Formula  Symmetry  Theory  Magnetic moment [μB per atom]
Ta2GeB  P6_3/mmc  r2SCAN  0.00